Simulation summary

Crystal & Space group & System & Method & Remark & Result \\
\hline
Ta2Nb2VN5 & P-6m2 & - & DFT-PBEsol & - & lowest optical phonon at the zone centre (negative if imaginary) 90.95 cm⁻¹ \\
Sn$_5$Ge$_3$ & P1, No. 1 & - & DFT-PBEsol & - & lowest optical phonon at the zone centre (negative if imaginary) 24.56 cm⁻¹ \\
TiRhNiCu & Pmmm, No. 47 & - & DFT-PBEsol & - & lowest optical phonon at the zone centre (negative if imaginary) 168.8 cm⁻¹ \\
SrMnCoP$_2$ & I-4m2, No. 119 & - & DFT-HSE06 & - & lowest optical phonon at the zone centre (negative if imaginary) 121.3 cm⁻¹ \\
Sn7Ge & Cm & - & DFT-PBEsol & - & lowest optical phonon at the zone centre (negative if imaginary) 26.69 cm⁻¹ \\
Rh2MgIn & P4/mmm & - & DFT-HSE06 & - & lowest optical phonon at the zone centre (negative if imaginary) 138.3 cm⁻¹ \\
LaAuF$_6$ & Fm-3m, No. 225 & - & DFT-HSE06 & doubtful: the result may have an error that comes from the set-up or the analysis & lowest optical phonon at the zone centre (negative if imaginary) -2246 cm⁻¹ \\
Ag$_2$CdVTe$_4$ & I-42m, No. 121 & - & DFT-r2SCAN & - & lowest optical phonon at the zone centre (negative if imaginary) 32.75 cm⁻¹ \\
ScBr$_2$I & C2/m, No. 12 & same cell size and shape as TlBr$_2$I & r2SCAN+rVV10 & - & lowest optical phonon at the zone centre (negative if imaginary) -174.4 cm⁻¹ \\
HfTaCoNi & Amm2 & - & DFT-PBEsol & - & lowest optical phonon at the zone centre (negative if imaginary) 100.7 cm⁻¹ \\
NaSr2RbCl6 & R3 & - & DFT-r2SCAN & - & lowest optical phonon at the zone centre (negative if imaginary) 53.70 cm⁻¹; mean electronic relative permittivity 2.394; long-wavelength refractive index (mean over directions) 1.547; birefringence (extraordinary less ordinary index) -0.004 \\
IO$_2$F & Cc, No. 9 & +3% isotropic strain within the (010) plane & HSE06+D3(BJ) & doubtful: it relaxed to a cell whose proportions differ from the given one's by over 8% & lowest optical phonon at the zone centre (negative if imaginary) 83.99 cm⁻¹ \\
Ni$_2$GeSi & Pmc2$_1$, No. 26 & - & DFT-PBEsol & - & lowest optical phonon at the zone centre (negative if imaginary) 129.2 cm⁻¹; electron-phonon coupling constant λ 0.220; electrons' mean free path at 300 K 13.46 nm \\
cubic perovskite RbMgCl$_3$ & - & biaxially strained by +1% in the (110) plane, cell otherwise fixed & DFT-r2SCAN & - & lowest optical phonon at the zone centre (negative if imaginary) 67.76 cm⁻¹; mean electronic relative permittivity 2.686; long-wavelength refractive index (mean over directions) 1.639 \\
Mg$_2$SSe & I-42d, No. 122 & - & DFT-PBEsol & - & lowest optical phonon at the zone centre (negative if imaginary) 85.98 cm⁻¹; mean lattice thermal conductivity at 300 K 10.49 W/(m K); lattice thermal conductivity across the c axis at 300 K 10.40 W/(m K); lattice thermal conductivity along the c axis at 300 K 10.65 W/(m K); mean lattice thermal conductivity at 300 K with a single isotope of each element 10.92 W/(m K) \\
Hf$_2$CuRh & P4/mmm, No. 123 & - & PET-OMat-S (machine-learned potential) & - & lowest optical phonon at the zone centre (negative if imaginary) 76.44 cm⁻¹ \\
Ba2HfS4 & I4/mmm & - & DFT-r2SCAN & - & lowest optical phonon at the zone centre (negative if imaginary) 57.72 cm⁻¹; mean electronic relative permittivity 6.086; long-wavelength refractive index (mean over directions) 2.467 \\
MgMoPd6 & P4/mmm & - & DFT-HSE06 & - & lowest optical phonon at the zone centre (negative if imaginary) 105.0 cm⁻¹ \\
LaCoH$_6$ & R-3m, No. 166 & - & DFT (LDA) & - & lowest optical phonon at the zone centre (negative if imaginary) 107.0 cm⁻¹; mean electronic relative permittivity 8.755; long-wavelength refractive index (mean over directions) 2.959; birefringence (extraordinary less ordinary index) 0.050 \\
CsLiSe & P4/nmm, No. 129 & - & DFT (LDA) & - & lowest optical phonon at the zone centre (negative if imaginary) 58.25 cm⁻¹ \\
ordered Cd$_{0.5}$Hg$_{0.5}$MnTe$_{2}$ & P3m1, #156 & keeping the CdHgZn$_{2}$Te$_{4}$ lattice & DFT-r2SCAN & - & lowest optical phonon at the zone centre (negative if imaginary) 16.01 cm⁻¹ \\
Cr$_2$CP$_2$ & C2/m, No. 12 & same cell size and shape as V$_2$CP$_2$ & rVV10 & - & lowest optical phonon at the zone centre (negative if imaginary) 98.23 cm⁻¹ \\
Sc$_2$TiZn & P4/mmm, No. 123 & - & DFT-r2SCAN & - & lowest optical phonon at the zone centre (negative if imaginary) 147.4 cm⁻¹ \\
Ba$_2$LaO$_6$Ru & R-3 & -2% axial strain in the [11-20] direction & DFT-HSE06 & not the ground state & lowest optical phonon at the zone centre (negative if imaginary) 55.11 cm⁻¹ \\